{"compound": "Ni2Ir", "space_group": "Immm", "method": "DFT (r2SCAN)", "formation energy from the elements [eV/atom]": 0.0}
{"compound": "YCo2Sb2", "space_group": "I4/mmm", "method": "DFT (r2SCAN)", "formation energy from the elements [eV/atom]": -0.4}
{"compound": "CoZr6N4", "space_group": "Cmcm", "method": "DFT (r2SCAN)", "formation energy from the elements [eV/atom]": -1.5}
{"compound": "CuGe2SiP4", "space_group": "I-42m", "method": "DFT (r2SCAN)", "formation energy from the elements [eV/atom]": -0.1}
{"compound": "ZrTi2Ni2Pd2As4", "space_group": "Pm", "method": "DFT (r2SCAN)", "formation energy from the elements [eV/atom]": -0.8}
{"compound": "MnTi2Se2S2", "space_group": "C2/m", "method": "DFT (r2SCAN)", "formation energy from the elements [eV/atom]": -1.4}
{"compound": "LaAuBi", "space_group": "R-3m", "method": "r2SCAN+rVV10", "formation energy from the elements [eV/atom]": -0.9}
{"compound": "MoSn2", "space_group": "I4/mcm", "method": "DFT (r2SCAN)", "formation energy from the elements [eV/atom]": 0.1}
{"compound": "RbAg3TiSe4", "space_group": "P-43m", "method": "r2SCAN+rVV10", "formation energy from the elements [eV/atom]": -0.7}
{"compound": "CaRhPd2B", "space_group": "P4/mmm", "method": "DFT (r2SCAN)", "formation energy from the elements [eV/atom]": -0.6}
{"compound": "K3InCl4", "space_group": "Cmmm", "method": "r2SCAN+rVV10", "formation energy from the elements [eV/atom]": -1.9}
{"compound": "CsCaNpBr6", "space_group": "P-31c", "method": "r2SCAN+U", "formation energy from the elements [eV/atom]": -2.1}
{"compound": "Na4Ti5O12", "space_group": "C2/m", "method": "DFT (r2SCAN)", "formation energy from the elements [eV/atom]": -3.0}
{"compound": "La8NiIr3Au4", "space_group": "R-3m", "method": "DFT (r2SCAN)", "formation energy from the elements [eV/atom]": -0.8}
{"compound": "ordered YAgGe0.5Si0.5", "space_group": "P-6m2", "method": "DFT (r2SCAN)", "formation energy from the elements [eV/atom]": -0.6}
{"compound": "SrRhSn5", "space_group": "P4/mmm", "method": "DFT (r2SCAN)", "formation energy from the elements [eV/atom]": -0.4}